Simulation summary

zinc sulphide (ZnS) (space group F-43m, no. 216), N on S's site at the S core of the 30° Shockley partial, Burgers vector 1/6⟨112⟩, line along ⟨110⟩, glide plane (111), core structure: glide set, unreconstructed, one defect per 15.2 Å of line by dielectric-dependent r2SCAN hybrid on r2SCAN geometries (remark: the same calculation in r2SCAN missed its lab check in Si; only the best place tried, as it's hardly bound or is repelled; includes the potential of a charged line, which depends on the cell) -> binding energy to the dislocation (positive if they attract, Fermi level at mid-gap, charge +1 at the core and -1 in the bulk) -0.13 eV
GaMe3 adsorbed on Si(111), with one OH on each top Si atom, coverage 0.87 per nm², intact by ωB97M-V//r2SCAN+rVV10 (remark: not checked against measurements; an idealized termination) -> adsorption energy (negative if bound) -0.73 eV
molybdenum monocarbide (MoC) (space group P-6m2, no. 187), Cd_C by optB86b-vdW on r2SCAN geometries (remark: not checked against measurements) -> solution energy (against bulk Cd and diamond) 9.41 eV
rearranged form of bare β-Si3N4(0001), one impact of a neutral 35 eV Ar atom, incident along the normal, on a line that passes 1.78 Å from N 0.8 Å below the top and 0.46 Å from Si 1.9 Å below the top, slab at 0 K, depths below the host's highest atom, negative above it by r2SCAN molecular dynamics (remark: one trajectory, not a mean) -> kinetic energy of the slab (at 34.5 fs) 15.60 eV, kinetic energy of the slab (at 51.3 fs) 8.52 eV, kinetic energy of the slab (at 68.5 fs) 9.19 eV, kinetic energy of the slab (at 84.7 fs) 7.21 eV, kinetic energy of the slab (at 115 fs) 9.74 eV, kinetic energy of the slab (at 130.1 fs) 10.47 eV
amorphous Ga-Zn oxide (Ga:Zn = 1:5), Zn atom (with a share of the trapped electrons; neighbours O at 1.96, 1.99 and 2.07 Å; nearest metal Zn at 2.43 Å; 3.03 Å from the defect) at interstitial H (charge -1; as a hydroxyl; nearest metals Zn at 2.2 Å, Zn at 2.4 Å, Zn at 2.4 Å, Zn at 2.4 Å and Zn at 2.8 Å) by LAK ΔSCF on r2SCAN geometries (remark: not checked against measurements; a learned potential made the glass; it may ionize in a larger cell; metals trap two of the electrons, and in HSE06 such forms are almost never as stable as charge +1; includes a lasting rearrangement of the glass; without the cell's charged background, about 0.2 eV higher per unit of positive charge) -> core-level Zn 2p binding-energy shift (relative to its element's mean in the defect-free film) -0.71 eV
diamond-cubic Ge (space group Fd-3m), Cd on Ge's site, at the measured lattice, charge 0, spin 1, about C3v symmetry, nucleus: Ge with 4 Ge at 2.41 to 2.45 Å, 2.41 Å from the atom with the most spin, mean of 3 alike by DD-PBE0 on HSE06 geometries (remark: probably depends on the cell's size; sensitive to the k-mesh) -> net spin on the atom (in its Voronoi cell) 0.011 electrons
C (space group Fd-3m), Al on C's site next to N on C's site, charge +1, spin 1/2, about Cs symmetry, nucleus: Al with 1 N at 1.76 Å and 3 C at 1.76 to 1.80 Å, part of the defect, 1.79 Å from the atom with the most spin by DD-PBE0 on HSE06 geometries (remark: probably depends on the cell's size) -> quadrupole coupling eQVzz/h of ²⁷Al -16.7 MHz, net spin on the atom (in its Voronoi cell) 0.049 electrons
molybdenum mononitride (MoN) (space group Pnma, no. 62), Cd_Mo by optB86b-vdW on r2SCAN geometries (remark: not checked against measurements; the perfect host can distort, which makes this less sure) -> solution energy (against bulk Cd and bulk Mo) 3.33 eV
a-InGaZnO (In:Ga:Zn = 2:1:1), Ga atom (with a share of the trapped electrons; neighbours O at 1.85, 1.87 and 1.90 Å; nearest metal In at 2.80 Å; 1.52 Å from the defect) at an O vacancy with one H 2.1 Å away (charge -1; as H on metal; the missing O was bonded to 2 In and 1 Ga; the metals nearest to the vacant site are Ga at 1.5 Å, In at 1.7 Å, In at 2.3 Å, Ga at 3.8 Å and In at 3.9 Å) by LAK ΔSCF on r2SCAN geometries (remark: not checked against measurements; a learned potential made the glass; metals trap two of the electrons, and in HSE06 such forms are almost never as stable as charge +1; without the cell's charged background, about 0.2 eV higher per unit of positive charge) -> core-level Ga 2p binding-energy shift (relative to its element's mean in the defect-free film) -0.34 eV
purple gold (AuAl2) (space group Fm-3m, no. 225), free-standing 3.12 nm thick (111) film, 27-atomic-layer slab, both surfaces Al-terminated, unrelaxed spacing of 0.87 Å to the subsurface Au layer, T = 300 K, transport along [10-1] by PBEsol + non-self-consistent spin-orbit coupling on rescaled r2SCAN geometries (remark: not checked against measurements) -> ballistic conductance per width (Fermi level shifted by -0.2 eV) 22.0 G₀/nm, ballistic conductance per width (Fermi level shifted by -0.1 eV) 20.9 G₀/nm, ballistic conductance per width (Fermi level shifted by +0.1 eV) 21.9 G₀/nm, ballistic conductance per width (Fermi level shifted by +0.2 eV) 19.3 G₀/nm
surface reaction AlH(CH3)2(ads) → Al(CH3)2(ads) + H(ads) on Al/Sc-terminated Al3Sc(111) initially covered with 5.2 I adatoms per nm², simulation cell of 1.16 nm² in the surface plane by r2SCAN+rVV10//rev-vdW-DF2 (remark: this method puts whole depositions too far uphill; an adsorbed state may be short-lived; the layer rearranges into a higher form than its reference, and a lower one may exist) -> reaction energy (each species adsorbed separately) -0.40 eV
amorphous In-Zn oxide (In:Zn = 1:5), Zn atom (bonded to 5 O; 3.83 Å from the defect) at an O vacancy (charge +2; the missing O was bonded to 4 Zn; nearest metals Zn at 2.1 Å, Zn at 2.4 Å, Zn at 2.5 Å, Zn at 3.1 Å and Zn at 3.2 Å) by r2SCAN (remark: not checked against measurements; a learned potential made the glass; includes a lasting rearrangement of the glass; without the cell's charged background, about 0.2 eV higher per unit of positive charge; with the core hole its sign may differ) -> initial-state Zn 1s binding-energy shift (relative to its element's mean in the defect-free film) -0.15 eV, initial-state Zn 1s binding-energy shift (relative to the same atom without the defect) -0.03 eV